Calculated properties

crystal, space group, theory, remark, ω_max(Γ) [cm⁻¹]
monoclinic W4SeTe7, Cm, rVV10, without LO-TO splitting, 246
monoclinic thallium copper oxide (TlCu3O2), P2, PET-MAD-S 1.6 (machine-learned potential), without LO-TO splitting, 725
monoclinic Zn4Hg2Se4TeS, Cm, PET-MAD-S 1.6 (machine-learned potential), without LO-TO splitting, 261
hexagonal titanium niobium nitride (TiNb2N3), P6_3mc, PET-OMAD-S (machine-learned potential), without LO-TO splitting, 594